First-principles data

NbTaHfN<sub>3</sub> [Imm2, orthorhombic] / DFT-PBE / E<sub>form</sub>: -1.2 eV/atom
ordered PbS<sub>0.5</sub>Te<sub>0.5</sub> [P4/mmm, tetragonal] / PET-OMat-S (machine-learned potential) / E<sub>form</sub>: -0.4 eV/atom
SrSbSe<sub>3</sub> [R-3, rhombohedral] / PET-OMAD-S+D3(BJ) (machine-learned potential) / E<sub>form</sub>: -0.7 eV/atom
ordered PbHf<sub>0.5</sub>Zr<sub>0.5</sub>O<sub>3</sub> [P4/mmm, tetragonal] / DFT-PBEsol / E<sub>form</sub>: -2.6 eV/atom
ordered AlSb<sub>0.75</sub>As<sub>0.25</sub> [Amm2, orthorhombic] / PBE+SOC (remark: doubtful: it includes the strain energy of another functional's geometry) / E<sub>form</sub>: -0.2 eV/atom
BiNiO2S [Pmm2] / rev-vdW-DF2 / E<sub>form</sub>: -0.6 eV/atom
MoLaNaO<sub>5</sub> [P4/nmm, tetragonal] / DFT-PBEsol / E<sub>form</sub>: -2.5 eV/atom
MgAu<sub>2</sub> [I4/mmm, tetragonal] / DFT-PBEsol / E<sub>form</sub>: -0.5 eV/atom
InGaSb2 [P3m1] / r2SCAN+D4 / E<sub>form</sub>: -0.2 eV/atom
Au<sub>2</sub>LiN [P4/mmm, tetragonal] / DFT (LDA) / E<sub>form</sub>: 0.2 eV/atom
rhombohedral Ru$_{2}$CoPtSi$_{8}$ [R3m] / DFT-PBE (remark: doubtful: it includes the strain energy of another functional's geometry) / E<sub>form</sub>: -0.4 eV/atom
boron nitride (BN) [F-43m, cubic] / MS2 (remark: doubtful: it includes the strain energy of another functional's geometry) / E<sub>form</sub>: -1.3 eV/atom [lab value: formation enthalpy = -1.379 eV/atom (cubic (c-BN), 298 K)]